Task: estimate the r2SCAN result for Mo substituting for W (next to 8 Al and 4 Co) in W4CoCuAl10 (space group P4/mmm) (12.5% Mo).
Answer: density of electronic states g(E) within roughly 0.4 eV on either side of the Fermi level 0.244 states/eV per atom, spin polarization near the Fermi level -45.16 %, total magnetization of the cell 3.969 μ_B and maximum atom-resolved spin moment 1.764 μ_B

Q: What does PBEsol give for Ca₂MgGa₃Al₄ (space group P-4m2, #115)?
A: The density of electronic states g(E) within roughly 0.4 eV on either side of the Fermi level is 0.305 states/eV per atom.

Task: estimate the HSE06 result for Sb substituting for Sn (site 3 of 5) in Sn5Ge9 (space group Imm2) (1 in 10).
Answer: density of electronic states g(E) within roughly 0.4 eV on either side of the Fermi level 0.162 states/eV per atom

Task: estimate the PBEsol result for a neutral cobalt vacancy (site 3 of 3) in Nb₂WCo₉ (space group R3m, #160) (calculated in a cell of 36 atoms).
Answer: density of electronic states g(E) within roughly 0.4 eV on either side of the Fermi level 1.004 states/eV per atom

Task: estimate the r2SCAN result for neutral helium at an interstitial site in Cr₂Rh₃ (space group I4/mmm, #139) (calculated in a cell of 25 atoms).
Answer: density of electronic states g(E) within roughly 0.4 eV on either side of the Fermi level 0.941 states/eV per atom

Task: estimate the BEEF-vdW result for a neutral zinc antisite on the gold site (4-fold site) in La₂RhAu₃Zn₄ (space group P-4m2, #115) (calculated in a cell of 30 atoms).
Answer: density of electronic states g(E) within roughly 0.4 eV on either side of the Fermi level 0.634 states/eV per atom

Q: What does LDA give for La₂BiO₂ (space group I4/mmm, #139)?
A: The density of electronic states g(E) within roughly 0.4 eV on either side of the Fermi level is 0.167 states/eV per atom.

Task: estimate the HSE06 result for Si₄GeCSn₂ (space group Pm, #6).
Answer: density of electronic states g(E) within roughly 0.4 eV on either side of the Fermi level 0.062 states/eV per atom

Q: What does HSE06 give for a neutral scandium antisite on the platinum site in ScPtAl (space group Pnma, #62) (calculated in a cell of 24 atoms)?
A: The density of electronic states g(E) within roughly 0.4 eV on either side of the Fermi level is 0.430 states/eV per atom.

Task: estimate the r2SCAN result for MnCo2Zn (space group Fm-3m).
Answer: density of electronic states g(E) within roughly 0.4 eV on either side of the Fermi level 0.944 states/eV per atom, spin polarization near the Fermi level -46.69 % and maximum atom-resolved spin moment 3.180 μ_B

Task: estimate the HISS result for a neutral rhodium vacancy (next to 10 Rh and 2 Ru) in Ru₅Rh₇ (space group P2/m, #10) (calculated in a cell of 24 atoms).
Answer: density of electronic states g(E) within roughly 0.4 eV on either side of the Fermi level 0.774 states/eV per atom

Q: What does r2SCAN give for Ca₅Mg (space group P-62m, #189)?
A: The density of electronic states g(E) within roughly 0.4 eV on either side of the Fermi level is 1.040 states/eV per atom.

Q: What does PBEsol give for a mercury substitutional on aluminum in TiNbMoAl (space group P4mm, #99) (site fraction 1/8)?
A: The density of electronic states g(E) within roughly 0.4 eV on either side of the Fermi level is 0.597 states/eV per atom.

Q: What does PBEsol give for Gd substituting for Y (next to 1 Bi, 2 P and 3 Te) in Y6BiP2Te3 (space group P-1) (1 in 18)?
A: The density of electronic states g(E) within roughly 0.4 eV on either side of the Fermi level is 0.419 states/eV per atom, the spin polarization near the Fermi level is -21.64 %, the total magnetization of the cell is 6.923 μ_B and the maximum atom-resolved spin moment is 6.914 μ_B.

Task: estimate the HISS result for a neutral niobium vacancy in Nb₃Mo₅ (space group Im-3m, #229) (calculated in a cell of 32 atoms).
Answer: density of electronic states g(E) within roughly 0.4 eV on either side of the Fermi level 0.562 states/eV per atom

Task: estimate the r2SCAN result for columbium carbide (NbC) (space group P6₃/mmc, #194).
Answer: density of electronic states g(E) within roughly 0.4 eV on either side of the Fermi level 0.371 states/eV per atom

Task: estimate the WC result for a neutral aluminum antisite on the platinum site in RhPtNiAl₃ (space group P4mm, #99) (calculated in a cell of 24 atoms).
Answer: density of electronic states g(E) within roughly 0.4 eV on either side of the Fermi level 0.359 states/eV per atom

Q: What does PBEsol give for a neutral nickel vacancy (site 1 of 4) in Fe₂RhNi₉ (space group P4/mmm, #123) (calculated in a cell of 48 atoms)?
A: The density of electronic states g(E) within roughly 0.4 eV on either side of the Fermi level is 1.093 states/eV per atom, the spin polarization near the Fermi level is -49.07 %, the total magnetization of the cell is 49.06 μ_B and the maximum atom-resolved spin moment is 2.881 μ_B.

Task: estimate the HSEsol result for Nb₃WS₈ (space group Cm, #8).
Answer: density of electronic states g(E) within roughly 0.4 eV on either side of the Fermi level 0.473 states/eV per atom

Task: estimate the OFR2 result for a chlorine substitutional on sulfur in NbWSSe₃ (space group Pmn2₁, #31) (site fraction 1/4).
Answer: density of electronic states g(E) within roughly 0.4 eV on either side of the Fermi level 0.382 states/eV per atom

Task: estimate the r2SCAN+SOC result for neutral argon at an interstitial site in SrPd₂In (space group P6₃/mmc, #194) (calculated in a cell of 32 atoms).
Answer: density of electronic states g(E) within roughly 0.4 eV on either side of the Fermi level 0.427 states/eV per atom

Q: What does HSEsol give for Zr substituting for Pt in orthorhombic PtSi (space group Pnma) (6.25% Zr)?
A: The density of electronic states g(E) within roughly 0.4 eV on either side of the Fermi level is 0.220 states/eV per atom.

Task: estimate the TASK result for Mg₃CdIr₄Rh₄Al₄ (space group P-43m, #215) (remark: doubtful).
Answer: density of electronic states g(E) within roughly 0.4 eV on either side of the Fermi level 0.296 states/eV per atom

Task: estimate the r2SCAN result for a neutral Ba vacancy (next to 2 Al and 10 Ga) in Ba2Ga3Al (space group Fmmm) (24-atom cell).
Answer: density of electronic states g(E) within roughly 0.4 eV on either side of the Fermi level 0.614 states/eV per atom

Q: What does LDA give for HfCoNiZn (space group F-43m, #216)?
A: The density of electronic states g(E) within roughly 0.4 eV on either side of the Fermi level is 0.707 states/eV per atom.

Task: estimate the BEEF-vdW result for LaAgZn₂ (space group Pnma, #62).
Answer: density of electronic states g(E) within roughly 0.4 eV on either side of the Fermi level 0.722 states/eV per atom

Q: What does HISS give for Ti₂WCuAl₈ (space group Amm2, #38)?
A: The density of electronic states g(E) within roughly 0.4 eV on either side of the Fermi level is 0.302 states/eV per atom.

Task: estimate the GAM result for RhCo₈ (space group I4/mmm, #139).
Answer: density of electronic states g(E) within roughly 0.4 eV on either side of the Fermi level 1.066 states/eV per atom, spin polarization near the Fermi level -74.18 % and maximum atom-resolved spin moment 1.826 μ_B

Task: estimate the PBEsol result for Sc substituting for Y in YCu2Zn3 (space group P6/mmm) (1 in 6).
Answer: density of electronic states g(E) within roughly 0.4 eV on either side of the Fermi level 0.460 states/eV per atom

Task: estimate the SOGGA result for a neutral platinum vacancy (site 2 of 4) in Mg₂Pt₉Sb (space group P4/mmm, #123) (calculated in a cell of 24 atoms).
Answer: density of electronic states g(E) within roughly 0.4 eV on either side of the Fermi level 0.595 states/eV per atom

Q: What does r2SCAN give for a neutral antimony vacancy (site 3 of 3) in AgSn₂Sb₃ (space group Cc, #9) (calculated in a cell of 36 atoms)?
A: The density of electronic states g(E) within roughly 0.4 eV on either side of the Fermi level is 0.213 states/eV per atom.

Task: estimate the PBEsol result for a calcium substitutional on gold in L12 AuCu₃ (site fraction 1/8).
Answer: density of electronic states g(E) within roughly 0.4 eV on either side of the Fermi level 0.308 states/eV per atom